DFT results

Within HISS, a regular Si-Si bond near the SiO<sub>2</sub>/strained-Si<sub>0.5</sub>Ge<sub>0.5</sub>(001) interface (lattice-matched in plane to Si) (1.6 Å deep in Si<sub>0.5</sub>Ge<sub>0.5</sub>, measured from interface 1) (remark: one site in one model; shallow levels aren't counted) is found to have a stable charge across the gap of Si0.5Ge0.5 of 0.00 e.